Calculated properties

orthorhombic BiGa₄ in Imma | r²SCAN | total DOS at the Fermi energy calculated with SOC 0.36 per eV per atom
monoclinic Sc₃AsTe in P2₁/m | r²SCAN | As-site Vzz 4.72 ×10²¹ V/m² | quadrupole asymmetry parameter for arsenic 0.28 | magnitude of the As quadrupole coupling constant 35.5 MHz | maximum arsenic nuclear quadrupole resonance (NQR) frequency 18.0 MHz | Te-site Vzz 11.5 ×10²¹ V/m² | quadrupole asymmetry parameter for tellurium 0.43
tetragonal GaZn₂Ca₃ in P4/mmm | r²SCAN | Fermi-level DOS projected onto Ca 3d orbitals (per eV per Ca atom) 0.45 | Fermi-level DOS projected onto Zn 3d orbitals (per eV per Zn atom) 0.004 | Fermi-level DOS projected onto Ga 4s orbitals (per eV per Ga atom) 0.036 | Fermi-level DOS projected onto Ga 4p orbitals (per eV per Ga atom) 0.48
orthorhombic PbCs₂GeO₄ in Pmmn | r2SCAN shifted to the HSE06 gap+SOC | RI at 589 nm (along a) 1.96 | index of refraction along b at a wavelength of 589 nm 1.99 | nc(589 nm) 1.92
tetragonal MnWNb₂ in P4/mmm | r²SCAN | N(EF) 0.51 per eV per atom
tetragonal VRb₂Br₂Cl₄ in I4/mmm | r2SCAN+U+rVV10 | linear pressure coefficient of Eg -68.1 meV/GPa | calculated hydrostatic deformation potential of the gap (dE_g/dlnV) 1.24 eV | calculated change in the smallest direct energy gap per unit volumetric strain 1.24 eV | logarithmic volume derivative of the magnetic moment 0.07 | bulk modulus under hydrostatic loading 18.2 GPa
orthorhombic Ga₅Rh₂Y in Immm | r²SCAN | ε2^inter(3 eV) 13 | ε2^inter(5 eV) 9.6
Ta5GeSi2 in I4/mcm | r²SCAN | ωp 3.99 eV | √⟨v_F²⟩ 5.21 ×10⁵ m/s | bulk resistivity × electron mean free path 16.9 ×10⁻¹⁶ Ω m² | minimum unscreened plasma frequency 3.92 eV | max. plasma freq. 4.12 eV | resistivity scaling figure of merit ρλ for the best axis 16.0 ×10⁻¹⁶ Ω m²